Simulation summary

At the r2SCAN+rVV10 level, CsRb2HfBr8 in P2/m shows a Hf 5d projected DOS at the Fermi level (states/eV per Hf atom) of 0.00 and a Br 4p projected DOS at the Fermi level (states/eV per Br atom) of 0.069.
According to r2SCAN+rVV10, La4NiBi2 in I4/mmm has a La 5d projected DOS at the Fermi level (states/eV per La atom) of 1.10, a La 4f projected DOS at the Fermi level (states/eV per La atom) of 0.11, a Ni 3d projected DOS at the Fermi level (states/eV per Ni atom) of 0.18, a Bi 6s projected DOS at the Fermi level (states/eV per Bi atom) of 0.009 and a Bi 6p projected DOS at the Fermi level (states/eV per Bi atom) of 0.11.